ωB97X-D3(BJ) predicts that the ligand redistribution BBr3(g) + SiH2Cl2(g) → BHBr2(g) + SiHBrCl2(g) has a B-Br distance (reacting bond in the first reactant) of 1.89 Å, a B-Br Mayer bond order (reacting bond in the first reactant) of 1.38, a Hirshfeld charge on the B in the first reactant of 0.09 e, a Si-H distance (reacting bond in the second reactant) of 1.47 Å, a Si-H Mayer bond order (reacting bond in the second reactant) of 0.94 and a Hirshfeld charge on the Si in the second reactant of 0.35 e.